Simulation summary

With r2SCAN, we obtain for ZnInGa4 (space group C2/m) an interband contribution to ε2 at 0.5 eV of 234, an interband contribution to ε2 at 0.75 eV of 143, an interband contribution to ε2 at 1 eV of 91, an interband contribution to ε2 at 1.25 eV of 61, an interband contribution to ε2 at 1.5 eV of 47 and an interband contribution to ε2 at 2 eV of 26.